First-principles data

compound	symmetry	theory	colour CIELAB (L*)	colour CIELAB (a*)	colour CIELAB (b*)	colour CIELAB (C*)
Al₅La₅Sn	P-6m2	r²SCAN	80	1	0.00	1
RuV₆W₅	Immm	r²SCAN	81	0.00	3	3
AgAlCaY	F-43m	r²SCAN	72	2	-3	3
BaNi2Rh	Pmmn	r²SCAN	79	1	3	3
Mg₅Y	P6/mmm	r²SCAN	87	0.00	0.00	0.00
MgS₂Sc	R-3m	r²SCAN	39	11	-8	14
Nb₂C (diniobium carbide)	Pbcn	r²SCAN	77	-1	0.00	1
CrUS3	Pnma	r²SCAN	57	2	-5	5
InSbSn	P6₃mc	r²SCAN+rVV10	88	1	0.00	1
GaTaY	P4/nmm	r²SCAN	76	2	6	6
Ag₆Au₅	C2/m	r²SCAN	89	0.00	21	21
CsCl-type ErZn	-	r²SCAN	77	-1	2	2
Cu3Te2	P4mm	r²SCAN	65	-12	-9	15
CoFeHfSn	F-43m	r²SCAN	71	2	-3	3
C₃CsMnN₃	Fm-3m	r²SCAN	33	-3	-11	12
Al₂GaSc₅	I4/mcm	r²SCAN	74	1	3	3